{"formula": "BeZn3Se4", "sg": "R3m", "xc": "r2SCAN", "formation energy from the elements [eV per atom]": -0.84}
{"formula": "Cl1 P3", "sg": "Cmc21", "xc": "SevenNet-l3i5+D3(BJ) (machine-learned potential)", "remark": "doubtful: it relaxed to a cell whose proportions differ from the given one's by over 8%", "formation energy from the elements [eV per atom]": 0.10}
{"formula": "Sr2Ni3", "sg": "P-3m1", "xc": "PBEsol", "formation energy from the elements [eV per atom]": -0.08}
{"formula": "Mg2LaTaO6 (magnesium lanthanum tantalum oxide)", "sg": "P21/c", "xc": "r2SCAN+D3(BJ)-ATM", "remark": "doubtful: it includes the strain energy of another functional's geometry", "formation energy from the elements [eV per atom]": -3.17}
{"formula": "Al5 As4 In2 P3", "sg": "R3m", "xc": "r2SCAN+D3(BJ)", "formation energy from the elements [eV per atom]": -0.54}
{"formula": "Ti3GaB4 (titanium gallium boride)", "sg": "Pmmm", "xc": "PBEsol", "formation energy from the elements [eV per atom]": -0.92}
{"formula": "SrRuP (strontium ruthenium phosphide)", "sg": "P4/nmm", "xc": "SCAN", "remark": "doubtful: it includes the strain energy of another functional's geometry", "formation energy from the elements [eV per atom]": -0.91}
{"formula": "C1 N3 V2 W2", "sg": "Pm", "xc": "r2SCAN+rVV10", "remark": "doubtful: it includes the strain energy of another functional's geometry", "formation energy from the elements [eV per atom]": -0.60}